DFT results

gaseous (allyl)(cyclopentadienyl)palladium (PdCp(allyl)), C atom (bonded to 2 H, C and Pd; one of 2 alike), free gas-phase molecule / PBEsol ΔSCF on r2SCAN+rVV10 geometries (remark: its lab check passed, but lacked some of these elements) / C 1s ionization potential (IP, relative to vacuum, aligned to one experimental line) 290.06 eV / C 1s binding energy shift relative to C bonded to 4 H in gas-phase CH4 -0.78 eV
α-cristobalite SiO2 (101) with silanol number αOH = 4.9 nm⁻² (single silanols), C atom (in C4H12N2Si; bonded to 3 H and N; one of 3 alike) of the adsorbed product of the step O-SiH(NMe2)2* + H → O-SiH(NMe2)(NMeCH2)* + H2 (earlier: SiH(NMe2)3 binds at O-H and loses NMe2 as HNMe2), coverage = 0.61/nm2 / r2SCAN ΔSCF on r2SCAN+rVV10 geometries (remark: its lab check passed, but had no case like this; the product may have lower forms) / EB(C 1s) (adsorbate-free surface E_vac = 0, calibrated to one experimental line) 291.25 eV
clean NiSi(010) (Pnma setting, b the shortest axis), C atom (in CO; bonded to O, and to Ni of the surface) of reacted Ni(CO)4 (split into C3NiO3 (on Ni and Si) and CO (on Ni)), coverage = 0.89/nm2 / RPBE ΔSCF on r2SCAN+rVV10 geometries (remark: its lab check passed, but had no case like this; the thin slab distorts; the surface is metastable, as it has a lower form; other products may be lower) / BE(C 1s) relative to the Fermi edge with single-line experimental calibration 286.02 eV
bare CoSi2(111), ending in a Si-Co-Si trilayer, C atom (bonded to 3 H and C; C-C 1.53 Å; one of 2 alike) of intact adsorbed AlEt3, coverage 0.91 per nm² / PBEsol ΔSCF on r2SCAN+rVV10 geometries (remark: its lab check passed, but had no case like this; at best metastable, as a reacted form is lower) / BE(C 1s) relative to the Fermi edge with single-line experimental calibration 283.99 eV
bare monoclinic HfO2(001), C atom (bonded to H, N and C; one of 2 alike) of intact adsorbed pyridine, coverage 0.95 per nm² / HSE06 ΔSCF on r2SCAN+rVV10 geometries (remark: its lab check passed, but had no case like this; the surface is metastable, as it has a lower form; a bond of the surface opens) / EB(C 1s) (adsorbate-free surface E_vac = 0, calibrated to one experimental line) 291.88 eV
Si(100)-(2×1):Cl with Cl–Si–Si–Cl dimers, C atom (in C2H4O; bonded to 3 H and C) of reacted MeCHO (inserted into a surface Si-Si bond), coverage = 0.85/nm2 / PBEsol ΔSCF on r2SCAN+rVV10 geometries (remark: other products may be lower) / EB(C 1s) (adsorbate-free surface E_vac = 0, calibrated to one experimental line) 289.85 eV
clean (110) surface of molybdenum, C atom (bonded to H and 2 N) of intact adsorbed 1,2,4-triazole, coverage = 0.89/nm2 / RPBE ΔSCF on r2SCAN+rVV10 geometries (remark: its lab check passed, but had no case like this) / BE(C 1s) relative to the Fermi edge with single-line experimental calibration 285.72 eV
surface-hydroxylated m-ZrO2(-111) (4.5 OH_br/nm²), C atom (in C9H24N3Zr; bonded to 2 H, N and C; one of 3 alike) of the adsorbed product of the step O-H* + Zr(NEtMe)4 → O-Zr(NEtMe)3* + HNEtMe, coverage = 0.75/nm2 / r2SCAN ΔSCF on r2SCAN+rVV10 geometries (remark: its lab check passed, but had no case like this; the product may have lower forms) / EB(C 1s) (adsorbate-free surface E_vac = 0, calibrated to one experimental line) 290.16 eV
clean a-InGaZnO4 slab, C atom (bonded to 3 H and Al; C-Al 2.03 Å) of intact adsorbed AlMe3, coverage = 0.86/nm2 / HSE06 ΔSCF on r2SCAN+rVV10 geometries (remark: its lab check passed, but had no case like this; one small patch, and a learned potential made the glass; at best metastable, as a reacted form is lower) / EB(C 1s) (adsorbate-free surface E_vac = 0, calibrated to one experimental line) 289.69 eV
bare α-Al2O3 (0001) substrate, C atom (in C2H6N; bonded to 3 H and N; one of 2 alike) of reacted SiMe2(NMe2)2 (split into C4H12NSi (on Al and O) and C2H6N (on Al)), coverage = 0.73/nm2 / HSE06 ΔSCF on r2SCAN+rVV10 geometries (remark: its lab check passed, but had no case like this; other products may be lower) / EB(C 1s) (adsorbate-free surface E_vac = 0, calibrated to one experimental line) 289.88 eV
O-precovered Ru(0001) (0.25 ML, hcp sites, 2×2), C atom (in C9H15Pt; bonded to H, 2 C and Pt; one of 4 alike) of the adsorbed product of the step Pt(MeCp)Me3 → C9H15Pt* + H* (Pt(MeCp)Me3 dissociates at a C-H bond of the ring's methyl), coverage = 0.99/nm2 / r2SCAN ΔSCF on r2SCAN+rVV10 geometries (remark: its lab check passed, but had no case like this; the product may have lower forms) / BE(C 1s) relative to the Fermi edge with single-line experimental calibration 284.56 eV
bare RuAl(110), C atom (bonded to 3 F and C; one of 2 alike) of intact adsorbed hexafluoroacetylacetone (enol), coverage 1.00 per nm² / PBEsol ΔSCF on r2SCAN+rVV10 geometries (remark: its lab check passed, but had no case like this) / BE(C 1s) relative to the Fermi edge with single-line experimental calibration 291.34 eV
gaseous N,N'-di-tert-butylacetamidine (HtBu-amd), C atom (bonded to N and 3 C; C-N 1.46 Å, C-C 1.53 to 1.54 Å), free gas-phase molecule / r2SCAN ΔSCF on r2SCAN+rVV10 geometries / C 1s ionization potential (IP, relative to vacuum, aligned to one experimental line) 290.92 eV / C 1s binding energy shift relative to C bonded to 4 H in gas-phase CH4 0.08 eV / initial-state component of the C 1s binding energy shift with respect to C coordinated by 4 H atoms in gaseous CH4 1.39 eV / final-state effect on the C 1s core-electron binding energy shift from C bonded to 4 H in gaseous CH4 -1.31 eV
clean (111) surface of iridium, C atom (bonded to 3 H and Ga; C-Ga 1.95 Å; one of 2 alike) of intact adsorbed GaMe3, coverage = 0.98/nm2 / r2SCAN ΔSCF on r2SCAN+rVV10 geometries (remark: its lab check passed, but had no case like this; at best metastable, as a reacted form is lower) / BE(C 1s) relative to the Fermi edge with single-line experimental calibration 283.46 eV
clean (111) surface of rhodium, C atom (bonded to 3 H and N) of intact adsorbed MeNH2, coverage = 1.01/nm2 / RPBE ΔSCF on r2SCAN+rVV10 geometries (remark: its lab check passed, but had no case like this) / BE(C 1s) relative to the Fermi edge with single-line experimental calibration 285.70 eV
O-terminated TiN(111) (1 ML of O on the sites of the next N layer, with H on one third of the O atoms), C atom (bonded to 3 H and In; one of 3 alike) of intact adsorbed InMe3, coverage = 1.08/nm2 / PBEsol ΔSCF on r2SCAN+rVV10 geometries (remark: its lab check passed, but had no case like this; an idealized termination; the hole is probably overscreened in this small cell) / BE(C 1s) relative to the Fermi edge with single-line experimental calibration 284.13 eV
Si3N4(0001) (β phase, NH2: 6.0 nm⁻², NH: 6.0 nm⁻²), C atom (in C5H5Mg; bonded to H and 2 C; one of 3 alike) of the adsorbed product of the step N-H* + MgCp2 → N-Mg(C5H5)* + CpH, coverage = 0.67/nm2 / HSE06 ΔSCF on r2SCAN+rVV10 geometries (remark: its lab check passed, but had no case like this; the product may have lower forms) / EB(C 1s) (adsorbate-free surface E_vac = 0, calibrated to one experimental line) 287.67 eV
AlN(10-10) with one NH2 on each surface Al atom and one H on each surface N atom, C atom (in C4H10AlO; bonded to 3 H and Al) of the adsorbed product of the step N-H* + AlMe2(OiPr) → N-AlMe(OiPr)* + CH4, coverage = 1.08/nm2 / HSE06 ΔSCF on r2SCAN+rVV10 geometries (remark: its lab check passed, but had no case like this; the product may have lower forms) / EB(C 1s) (adsorbate-free surface E_vac = 0, calibrated to one experimental line) 287.90 eV
clean MgO(100) slab, C atom (bonded to 3 H and O) of intact adsorbed MeOH, coverage = 0.71/nm2 / r2SCAN ΔSCF on r2SCAN+rVV10 geometries / EB(C 1s) (adsorbate-free surface E_vac = 0, calibrated to one experimental line) 291.37 eV
bare Ge(100), with buckled dimers (p(2×2)), C atom (in C3H9Si; bonded to 3 H and Si; one of 3 alike) of the adsorbed product of the step SiMe3(NMe2) → SiMe3* + NMe2*, coverage 0.78 per nm² / PBEsol ΔSCF on r2SCAN+rVV10 geometries (remark: its lab check passed, but had no case like this; the product may have lower forms) / EB(C 1s) (adsorbate-free surface E_vac = 0, calibrated to one experimental line) 288.74 eV
bare W(110), C atom (in C3H9Si; bonded to 3 H and Si) of the adsorbed product of the step SiMe3(NMe2) → SiMe3* + NMe2*, coverage 0.88 per nm² / r2SCAN ΔSCF on r2SCAN+rVV10 geometries (remark: its lab check passed, but had no case like this; the product may have lower forms) / BE(C 1s) relative to the Fermi edge with single-line experimental calibration 283.87 eV
clean NiAl(110) slab, C atom (bonded to F, and to 2 Ni and 2 Al of the surface) of intact adsorbed CF, coverage = 1.08/nm2 / r2SCAN ΔSCF on r2SCAN+rVV10 geometries (remark: its lab check passed, but had no case like this; at best metastable, as a reacted form is lower) / BE(C 1s) relative to the Fermi edge with single-line experimental calibration 284.41 eV
gaseous chloromethane (CH3Cl), C atom (bonded to 3 H and Cl), isolated molecule / HSE06 ΔSCF on r2SCAN+rVV10 geometries / C 1s ionization potential (IP, relative to vacuum, aligned to one experimental line) 292.55 eV / C 1s binding energy shift relative to C bonded to 4 H in gas-phase CH4 1.71 eV
clean (0001) surface of cobalt, C atom (bonded to H and 2 C, and to 2 Co of the surface) of intact adsorbed acetylacetone (enol), coverage = 1.19/nm2 / RPBE ΔSCF on r2SCAN+rVV10 geometries (remark: its lab check passed, but had no case like this) / BE(C 1s) relative to the Fermi edge with single-line experimental calibration 284.52 eV